Calculated properties

CN3V4 (space group P3m1, No. 156), uniaxially strained by -2.25% along [11-20]
functional: LAK
density of states within about 0.2 eV of the Fermi energy: 0.581 states/eV per atom

AgMo7 (space group Im-3m)
functional: GGA-PBE
density of states within about 0.2 eV of the Fermi energy: 0.899 states/eV per atom

Zn3Zr (space group P63/mmc, No. 194)
functional: AM05
density of states within about 0.2 eV of the Fermi energy: 0.435 states/eV per atom

FeB-type PtY
functional: GGA-PBEsol
density of states within about 0.2 eV of the Fermi energy: 0.577 states/eV per atom

BiO3Ru (space group R3m, No. 160)
functional: GGA-PBEsol
density of states within about 0.2 eV of the Fermi energy: 0.580 states/eV per atom
spin polarisation near the Fermi level: 0.74 %
maximum local spin moment: 0.295 μ_B

CaGe4LaPd4 (space group C2/m, No. 12), uniaxially strained by +3% along [010]
functional: GGA-PBE
density of states within about 0.2 eV of the Fermi energy: 0.521 states/eV per atom

MoN2Nb (space group P-6m2, No. 187), +2.25% shear deformation between [0001] and [1-100]
functional: r²SCAN
density of states within about 0.2 eV of the Fermi energy: 0.394 states/eV per atom
energy relative to the unstrained structure: 4.322 meV/atom
shearing stress: 5.934 GPa

BiSbV3 (space group R-3m, No. 166), +1% equibiaxial strain in (0001), other strain components zero
functional: LDA
density of states within about 0.2 eV of the Fermi energy: 1.092 states/eV per atom

Ti2PdZn (space group P4/mmm)
functional: AM05
density of states within about 0.2 eV of the Fermi energy: 1.043 states/eV per atom
avg. Fermi velocity vF: 2.701 10⁵ m/s

AlC2Mn6Sn (space group P4/mmm, No. 123)
functional: GGA-PBEsol
density of states within about 0.2 eV of the Fermi energy: 0.751 states/eV per atom
spin polarisation near the Fermi level: -41.94 %
maximum local spin moment: 1.199 μ_B

NbO6Sr2Ti (space group P4/mmm, No. 123)
functional: GGA-PBE
density of states within about 0.2 eV of the Fermi energy: 0.200 states/eV per atom

NiPdPt2Si4 (space group Pm, No. 6), +3% shear deformation between [001] and [100]
functional: GGA-PBEsol
density of states within about 0.2 eV of the Fermi energy: 0.268 states/eV per atom
energy relative to the unstrained structure: 4.403 meV/atom
shearing stress: 3.359 GPa